{"compound": "Ag2SiF6", "space_group": "C2/m", "method": "G0W0 with spin-orbit coupling", "calculated bandgap [eV]": 6.22}
{"compound": "NiTiTeO6", "space_group": "P312", "method": "r²SCAN+U", "calculated bandgap [eV]": 2.64}
{"compound": "Ca3Sn2N2", "space_group": "I4/mmm", "method": "HSE06", "calculated bandgap [eV]": 0.00}
{"compound": "Sr3PuN4", "space_group": "Fmm2", "method": "HSE06", "calculated bandgap [eV]": 1.19}
{"compound": "tetragonal BaO2", "space_group": "I4/mmm", "method": "an optimally tuned hybrid with spin-orbit coupling", "calculated bandgap [eV]": 5.24}
{"compound": "Zn3BeS4", "space_group": "I-42m", "method": "DD-r²SCANH with spin-orbit coupling", "calculated bandgap [eV]": 4.60}
{"compound": "ScPt2In2", "space_group": "P-3m1", "method": "r2SCAN", "calculated bandgap [eV]": 0.00}
{"compound": "AlSiTe", "space_group": "R-3m", "method": "G0W0 with spin-orbit coupling", "calculated bandgap [eV]": 1.79}